DFT results

Calculations on monoclinic Au₂ZnSiS₄ (Pc) with r²SCANh yield a theoretical band gap of 2.77 eV.
Calculations on orthorhombic Ru₂Sn₃Pb intermetallic (Fmm2) with DFT (PBEsol) yield a theoretical band gap of 0.00 eV.
Calculations on tetragonal K₂LiAg₃V₂O₈ (P4̄) with LC-ωPBE yield a theoretical band gap of 8.53 eV.
With DFT (PBEsol), we obtain for monoclinic SrPdIn₃Ga intermetallic (Cm) (under uniaxial strain of -1% in the [010] direction) a theoretical band gap of 0.00 eV.
With r²SCANh, we obtain for rhombohedral Pb₃ZnSTe₃ (R3m) a theoretical band gap of 1.39 eV.
Calculations on tetragonal mercury aluminum oxide (HgAl₂O₄) (P4̄2m) with MS-PBEl yield a theoretical band gap of 1.67 eV.
With HSE06 hybrid DFT, we obtain for Sn4S3Te (Amm2) (on the lattice of Pb4S3Te) a theoretical band gap of 0.30 eV.
With r²SCAN-L, we obtain for trigonal SnHfS₃Te (P3m1) a theoretical band gap of 0.00 eV.
Calculations on hexagonal Hf₃PdCoAgAl₃ (P6̄) with LAK yield a theoretical band gap of 0.00 eV.
Calculations on tetragonal LiCdPS₄ (I4̄) with evGW0@r²SCAN yield a theoretical band gap of 4.87 eV.
In experiments on unstrained MgSe (zinc blende, F-43m), the band gap is 4.05 eV (300 K). Calculations on wurtzite magnesium selenide (under uniaxial strain of -2.25% in the [112̄0] direction) with MN15 yield a theoretical band gap of 4.72 eV.
Calculations on NbCo2Fe (P4/mmm) with DFT (PBEsol) (remark: not the ground state) yield a theoretical band gap of 0.00 eV.
With HSE06 hybrid DFT, we obtain for Au5Pd (P4/mmm) a theoretical band gap of 0.00 eV.
Calculations on orthorhombic ordered Cs₀.₇₅Na₀.₂₅S (Immm) with HSE06 hybrid DFT yield a theoretical band gap of 2.37 eV.
Calculations on Pb2HgSnS4 (Pmm2) with DFT-LDA yield a theoretical band gap of 0.00 eV.
Experiment gives unstrained Cu2ZnGeS4 (stannite, I-42m) a band gap of 2.25 eV (300 K, direct). Calculations on stannite CZGS (I4̄2m) (under uniaxial strain of +1% in the [001] direction) with r2SCAN meta-GGA yield a theoretical band gap of 0.79 eV.